Simulation summary

RbNaBaH<sub>4</sub> (space group I4mm) / rev-vdW-DF2 / density: 3.19 g/cm³ / energy above competing phases: 9 meV/atom
CdInBr<sub>3</sub> (space group Pnma) / r2SCAN+rVV10 / density: 5.16 g/cm³ / energy above competing phases: 40 meV/atom / cohesive energy: 2.57 eV/atom
LiGaCl<sub>4</sub> (space group P2<sub>1</sub>/c) / r2SCAN+D4 / density: 2.55 g/cm³ / energy above competing phases: -45 meV/atom
Gd<sub>2</sub>SnS<sub>4</sub> (space group I-42d) / r2SCAN+rVV10 / density: 6.14 g/cm³ / energy above competing phases: 74 meV/atom / cohesive energy: 5.26 eV/atom
Bi<sub>2</sub>ClF (space group C2/m) / optB86b-vdW / density: 7.59 g/cm³ / energy above competing phases: 72 meV/atom
ScAl(PO<sub>4</sub>)<sub>2</sub> (space group I-4m2) / r²SCAN / density: 3.73 g/cm³ / energy above competing phases: 158 meV/atom / cohesive energy: 5.95 eV/atom
NaGe<sub>2</sub>N<sub>3</sub> (space group Cmc2<sub>1</sub>) / r²SCAN / density: 4.78 g/cm³ / energy above competing phases: -124 meV/atom / cohesive energy: 4.21 eV/atom
NaYTl<sub>2</sub> (space group P4/mmm) / r²SCAN / density: 8.17 g/cm³ / energy above competing phases: -23 meV/atom / cohesive energy: 2.69 eV/atom / states at Fermi level: 0.49 per eV per atom